Calculated properties

Y3Ir2Si [#62]
functional: r²SCAN
total DOS at the Fermi energy calculated with SOC: 0.69 per eV per atom
atomisation energy per atom including spin-orbit effects: 5.83 eV atom⁻¹

Ta2NiGe [P-1]
functional: r²SCAN
total DOS at the Fermi energy calculated with SOC: 0.68 per eV per atom

Hf5Fe4Ru [#123]
functional: r²SCAN
total DOS at the Fermi energy calculated with SOC: 0.28 per eV per atom
atomisation energy per atom including spin-orbit effects: 5.75 eV atom⁻¹

Os2B3 [P63/mmc]
functional: r²SCAN
total DOS at the Fermi energy calculated with SOC: 0.17 per eV per atom
atomisation energy per atom including spin-orbit effects: 7.08 eV atom⁻¹

Pt6CuGa [#225]
functional: r²SCAN
total DOS at the Fermi energy calculated with SOC: 0.91 per eV per atom

SrAu3Ge [P4/nmm]
functional: r²SCAN
total DOS at the Fermi energy calculated with SOC: 0.42 per eV per atom

Hf4Ni4Si7 [I4/mmm]
functional: r²SCAN
total DOS at the Fermi energy calculated with SOC: 0.40 per eV per atom
atomisation energy per atom including spin-orbit effects: 5.74 eV atom⁻¹

Nb14IrPt [#65]
functional: r²SCAN
total DOS at the Fermi energy calculated with SOC: 0.82 per eV per atom
atomisation energy per atom including spin-orbit effects: 6.49 eV atom⁻¹